Crystal & Symmetry & Case & Functional & Remark & Result \\
\hline
Si(100)(2×1)-Cl, one Cl atop each dimer atom & - & etch step (*O)2(*SiCl)SiCl + Cl(g) → (*O)2SiCl2 + *SiCl• (Cl• breaking the Si-Si dimer bond; O inserted in two of its back bonds), 1.18 nm² slab cell & RPBE//r2SCAN+rVV10 & not checked against measurements; without the halogen atom's spin-orbit coupling & energy of adsorption before the reaction step (negative if bound) -0.07 eV \\
Ag(111) surface carrying 13.9 adsorbed oxygen atoms per nm², with no termination before adsorption & - & removal of one surface atom as Ag(g), 0.86 nm² slab cell & rev-vdW-DF2//r2SCAN+rVV10 & not checked against measurements; a rebuilt layer, which a real surface needn't reach; an upper bound & minimum removal energy over the sites sampled, any ligands coming from the surface 3.10 eV \\
interstitial Mo in amorphous As2Se3 & - & averaged over cells with only the lowest-energy site of each counted & HSE06 on r2SCAN geometries & not checked against measurements; a learned potential made the glass; the guest binds to a flaw of the glass in some cells; inside a band & ε(+5/+4) − Ev -0.23 eV; ε(+4/+3) − Ev -0.07 eV; ε(+3/+2) − Ev -0.07 eV \\
a-InGaZnO4 (6.9 OH/nm²) & - & band of the Ti-O stretch of O bonded to Ga and Ti (one mode per cell) at the reacting site after the step O-H* + TiCl4 → O-TiCl3* + HCl, 1.2 nm² per periodic cell & DFT-PBEsol & not checked against measurements; one small patch, and a learned potential made the glass; the product may have lower forms & per-cell infrared absorption intensity for light polarized normal to the surface 30 km/mol \\
zinc-blende Si0.5Ge0.5 & - & oxygen interstitial defect paired with an oxygen interstitial defect (O_i–O_i), an ordered alloy, charge 0, Cs symmetry, local vibrational mode: the 5th highest of 7, mostly of atoms other than the defect's O and O & DFT (r2SCAN) & - & squared amplitude of the normalized mass-weighted eigenvector on a Si atom 1.61 Å from the defect O 0.77; normalised kinetic energy distribution (KED) weight of the Ge atom contributing more to the mode out of 2 nearby 0.08; fractional contribution of a nearby germanium atom to the kinetic energy of the mode (lesser of 2 such contributions) 0.08 \\
exchange reaction AlH2Cl(g) + SiH4(g) → AlH3(g) + SiH3Cl(g) & - & - & ωB97X-D3(BJ) & - & reaction entropy ΔSr (298 K, 1 bar) 0.3 J/(mol K); zero-point energy correction to the reaction enthalpy -2.6 kJ mol⁻¹ \\
reaction Ta((CH3)3CN)(N(CH3)2)* → Ta(N(CH3)2)* + (CH3)3CN* on Al-terminated Al3Ta(110) precovered with 17.2 Al per nm² & - & slab cell with a surface area of 1.4 nm² & harmonic transition-state theory on optB88-vdW//rev-vdW-DF2 & the same calculation in rev-vdW-DF2 missed its lab check on clean surfaces' barriers; the surface itself rearranges; an adsorbed state may be short-lived; the barrier may be too high, as the path starts above the reactants' lowest state; the saddle has no imaginary mode on a rigid slab; a lower path, on which other bonds change too, may exist & log10 of the reverse reaction rate per site in s⁻¹ at unit coverages and 300 °C 2.3 \\
Cl loss from MoCl5* to give MoCl4* and Cl* on the Si-terminated (110) facet of Mo3Si already carrying 17.7 Mo adatoms per nm² & - & slab cell with a surface area of 1.35 nm² & harmonic transition-state theory on r2SCAN+rVV10//rev-vdW-DF2 & the same calculation in rev-vdW-DF2 missed its lab check on clean surfaces' barriers; may be too fast, as any rise to the separated fragments isn't counted; a reactant or product has no intact minimum; further bonds break past the saddle & base-10 logarithm of the reactive sticking coefficient at 300 °C 0.0 \\
zinc-blende AlP & - & aluminum-site iron (FeAl), defect conc. 1E20/cm³, zero charge, 5 unpaired e⁻ & r2SCAN + T-matrix and Boltzmann transport & this method missed its lab check; leaves out scattering by the defect's spin or reorientation & phononic thermal conductivity kph at 200 K 95.3 W/m·K; phononic thermal conductivity kph at 400 K 49.4 W/m·K; phononic thermal conductivity kph at 600 K 33.6 W/m·K \\
unpassivated (0001) face of hexagonal La2O3 & - & ordered monolayer of the phosphonic acid C12H27O3P (R-PO(OH)2 → RPO3H* + H*, R = dodecyl, H* on a surface anion), 3.74 molecules/nm², 2 per cell & optB88-vdW on rev-vdW-DF2 geometries & not checked against measurements; protons moved, so the layer isn't quite the equation's product; includes a rearrangement of the surface & ΔE_rxn per molecule (vs uncoated surface + gas, negative if favourable) -4.94 eV \\
gas-phase ligand exchange Ru(CH2CHCH2)2(cod) + AlCl3 → Ru(CH2CHCH2)(cod)Cl + Al(CH2CHCH2)Cl2 & - & cod: 1,5-cyclooctadiene & transition-state theory with Eckart tunneling on ωB97M-V//ωB97X-D3(BJ) & not checked against measurements; in ωB97M-V at 300 °C it's limited by the products' separation, so only an upper bound & log₁₀ of the rate coefficient in cm³ molecule⁻¹ s⁻¹ at 100 °C in the high-pressure limit -24.3; log₁₀ of the rate coefficient in cm³ molecule⁻¹ s⁻¹ at 200 °C in the high-pressure limit -20.5; log₁₀ of the rate coefficient in cm³ molecule⁻¹ s⁻¹ at 300 °C in the high-pressure limit -18.1; log₁₀ of the rate coefficient in cm³ molecule⁻¹ s⁻¹ at 400 °C in the high-pressure limit -16.6 \\
gaseous MgC4H10O in the saturated vapor over solid Mg4(OiPr)4(Me)4 & - & 2 formula units per primitive cell of the P2/c molecular crystal & rev-vdW-DF2 & this method missed its lab check on differences between like compounds; melting and decomposition are ignored; this method overstates metal-organics' vapor pressures, on average over tenfold; this functional's sublimation energies depend on the pseudopotentials & mole fraction at the temperature giving a vapor pressure of 1 Torr 2.1e-12 \\
Mo(110), with half a layer of O in threefold hollows (2×1) & - & band of the rock of CH3 bonded to N (mixed with the antisymmetric N-C stretch of CH3 bonded to N; the 4th highest in wavenumber of 4 such; one mode per cell) at the reacting site after the step SiMe3(NMe2) → SiMe3* + NMe2*, 1.1 nm² cell & DFT-PBEsol & such values missed their lab check in r2SCAN+rVV10; the product may have lower forms & harmonic vibrational frequency 996 cm-1 \\
monoclinic HfO2 & No. 14 & hafnium-site barium paired with a copper interstitial defect (Ba_Hf–Cu_i), lowest formation energy configuration for each q & DFT (r2SCAN) & not checked against measurements & trace of the relaxation volume tensor for q = -3, EF at the VBM 32.8 Å3; V_rel (q = -3, EF = CBM) 30.2 Å3; change in formation energy per unit tensile biaxial strain in the (001) plane for charge state -3 with the Fermi level at the valence band maximum -662 meV/%; strain sensitivity of the charged-state formation energy at the VBM, q = -3, uniaxial tensile stress along [100], signed per unit tensile strain -374 meV/% \\
CoF2 bulk & P42/mnm & etch reaction CoF2(s) + 2 CH4(g) → Co(CH3)2(g) + 2 HF(g) & RPBE//r2SCAN+rVV10 & only r2SCAN+rVV10 has a lab check's verdict & overall energy of reaction per atom etched 4.35 eV \\
perovskite SrTiO3 with 2 Nd for Sr and 2 Al for Ti in 8 formula units & - & one quasi-random cell, stress-free, space group Cm & HSE06 on r2SCAN+rVV10 geometries & not checked against measurements; 4f levels left out & calculated bandgap energy 3.46 eV \\